First-principles data

Calculations on the etch step *ZrBr + HBr(g) → *ZrBr-Br + H (on 1 O), where Br is shared with Zr (HBr splitting its H-Br bond; once the site has reacted with 1 HBr) on bare monoclinic ZrO2(-111) (1.33 nm² cell) with rev-vdW-DF2//r2SCAN+rVV10 (remark: not checked against measurements; a barrierless path may exist; a higher saddle may lie on the way; the saddle covers only a later part of the step) yield an activation barrier (from an intermediate) of 0.34 eV and a transition-state energy (relative to the separated reactants) of -0.37 eV.
Calculations on B bound to the Nb vacancy in NbSi2 in P6222 (relative to the defect-free crystal, B adjacent to 4 Si, B2H6 as B source and H2 as by-product, pure Nb as reservoir for the removed Nb) with PBEsol on rescaled r2SCAN geometries (remark: not checked against measurements) yield a solution energy (without zero-point energy) of 4.43 eV and a solution energy (with zero-point energy from r2SCAN) of 4.11 eV.
Calculations on the band of the rock of CH3 bonded to N (mixed with the antisymmetric N-C stretch of CH3 bonded to N; the 2nd highest in wavenumber of 3 such; 8 modes per cell) at the reacting site after the step Zn-O-H* + Hf(NMe2)4 → Zn-O-Hf(NMe2)3* + HNMe2 (earlier: ZnMe2 binds at O-H and loses Me as CH4, then H2O replaces the grafted group's Me with OH, releasing CH4) on α-cristobalite SiO2(101) with a single-silanol density of 4.9 nm⁻² (cell area 1.6 nm²) with r2SCAN+rVV10 (remark: not checked against measurements; the product may have lower forms) yield an infrared intensity (per cell, field normal to the surface) of 7.0 km/mol.
Calculations on Si3Ge (P-4m2) with Be on 2.08% of the Si sites (7.5×10²⁰ cm⁻³) (ordered alloy, periodic array of neutral dopants, site beside 2 Si and 2 Ge, at the undoped r2SCAN lattice, site symmetry mm2, no spin-orbit coupling) with DFT-r2SCAN (remark: the same calculation in HSE06 missed its lab check; another form is close in energy, and other methods may prefer it) yield an optical effective mass along c (undoped host with as many holes in rigid bands) of 0.374 m_e and an optical effective mass perpendicular to c (undoped host with as many holes in rigid bands) of 0.373 m_e.